First-principles data

CoNiSi4 (R-3m) (-0.8% biaxial strain parallel to (0001)) was studied in DFT-LDA, where its calculated band gap equals 0.0 eV.
TaInS2 (P-6m2) (+1.5% uniaxial strain along [1-100], other dimensions held) was studied in r2SCAN+SOC, where its calculated band gap equals 0.0 eV.